With r2SCAN meta-GGA, we obtain for MgHg2ZnS4 in #31 a net magnetic moment μ of 0.0 Bohr magnetons per atom.
With r2SCAN+rVV10 with HSE06 band edges, we obtain for the 2D heterostructure ZrS2/Mo0.25W0.75S2 a conduction band offset (ZrS2 relative to Mo0.25W0.75S2) of -1.06 eV.